* hcp zirconium, (0001) slab, d_slab = 15.5 Å: DFT-PBE surface energy γ 1.61 J m-2; vs experimental value: Zr (α (hcp), P63/mmc): mean surface energy = 1.9 J/m²
* RhPt (space group R-3m), (11-20) surface, 5.5 Å film: DFT-PBE theoretical energy gap 0.00 eV
* Y2ScAl5N8 (space group P1): MACE-MPA-0 (machine-learned potential) G_Hill 66.96 GPa, E_VRH 157.6 GPa, frequency of the highest optical mode at Γ in the computed cell 689.3 cm⁻¹, energy of mixing ΔE_mix (reference states: YSc3N4 and YAl3N4, both in space group C2/m) 29.15 meV atom⁻¹, Poisson's ratio ν_H in the Hill approximation 0.177, aggregate compressional wave velocity V_P 6.367 km/s
* Ca2AgZn (space group Amm2): DFT-PBEsol (remark: without LO-TO splitting) highest-frequency Γ mode without LO–TO splitting 178 cm⁻¹